Compound; Symmetry; System; Functional; Remark; Result
a free-standing (-111) film of 5 cation layers cut from monoclinic (P21/c) HfO2; -; with 3 H2O taken up on each face per 44 Å² cell; PBEsol on r2SCAN+rVV10 geometries; "not checked against measurements; sensitive to the arrangement of H"; size of the vacuum-level shift from one face to the other 0.00 eV
IrAl; No. 221; antisite mixing between the sublattices, chemical long-range order 0.91 on a scale from 0 for random to 1 for ordered, stationary atoms, mean over directions; LDA + Kubo-Greenwood on PBEsol geometries; "not checked against measurements; over 15% unsure, as the sampled cells differ; spin-orbit coupling, which is left out, would probably raise it; a cell changed shape, which a film might not allow"; residual electrical resistivity 170 micro-ohm cm
the gas-phase dissociative electron attachment e⁻ + WCl5(SMe) → WCl5 + SMe⁻; -; -; r2SCAN-D4//ωB97X-D3(BJ); not checked against measurements; thermodynamic threshold energy at 0 K -0.08 eV
the aqueous equilibrium C3H4O4 ⇌ C3H3O4⁻ + H⁺; -; ligand, in any protonation state: malonate; PBE0-D3(BJ)/SMD//B3LYP-D4 with 12 explicit outer waters; "the method's mean absolute error on like measurements is 1.6 log units; a structure keeps a stray imaginary mode"; pKa (25 °C) 1.2